First-principles data

Formula	Space group	Case	Method	Remark	Electron effective mass [m₀]
ZnCdMg2Se4	P3m1, #156	-	r²SCAN	-	0.16
AsP5	Cm, #8	-	rev-vdW-DF2	doubtful: the gap is so narrow that the bands may be inverted	0.34
Al2AgNaSe4	I-4, #82	-	GGA-PBEsol	-	0.17
Al2BaSe2Te2	Cccm, #66	-	LDA	-	0.36
SnZrHf2O8	P-42m, #111	-	AM05	-	0.88
TiSnPtSe6	P312	sheet, 4 layers	r2SCAN+rVV10	-	0.87
Pb5S2Se3	Immm, #71	-	HSEsol	doubtful	0.15
Cs2K3CuBi2	R3m	-	r²SCAN	-	0.17
InSbS3	C2/m	sheet, 1 layer	r2SCAN+D3(BJ)-ATM	-	0.55
W2Se3Te	P2/m, #10	two-dimensional crystal, 2-layer	r2SCAN+D3(BJ)-ATM	-	0.49
FrSeO2F	P21/m, #11	-	r2SCAN+D3(BJ)-ATM	doubtful	1.38
Sr3Bi2	R-3c	-	GGA-PBEsol	-	0.10
NbTa3N4O4	Cm, #8	-	mBJ	doubtful	2.00
Rb2CdZn2O4	C2/m	-	GAM	-	0.31
HfCu2S2Se	C2/m, #12	-	GGA-PBEsol	-	0.77
Cu4Si2Se5S	Cm, #8	-	N12	-	0.15
CoCu2Br4	I-42m, #121	-	r²SCAN	doubtful	4.73
W2S3Te	Cm, #8	-	LDA	-	0.49
RuCaSrH6	F-43m, #216	-	WC	-	0.68
Tl2PdF6	P-3m1, #164	-	GGA-PBEsol	-	2.99
InSbS	C2/m, #12	two-dimensional crystal, 4-layer	r2SCAN+D4	-	0.20
ZrSSe	P2/m, #10	-	vdW-DF	-	0.48
SnMg4Te2Se3	Cm, #8	-	r2SCAN+rVV10	-	0.89
Pb4MgSe4S	I4	-	GGA-PBEsol	-	0.20
LaBiO2Se	P21/m	-	GGA-PBEsol	doubtful	0.83
CdZn3Mg2Se4Te2	Cm, #8	-	LDA	-	0.12
ZrSe2	P63mc, #186	-	r2SCAN+rVV10	-	0.60
half-Heusler TaCoSn	F-43m	-	GGA-PBEsol	-	1.20
SnInScF6	P3, #143	-	r2SCAN+rVV10	doubtful	0.89
HfTlSe2Cl	P21/m, #11	-	r²SCAN	doubtful	0.75
KFrI2	R-3m, #166	-	HSE	-	0.33
Cd5S4Se	I-4, #82	-	r²SCAN	-	0.14